## SrRu2S4O2 [C2]
PBEsol results
⟨dNN⟩ (Sr site, 2-fold coordination): 2.433 Å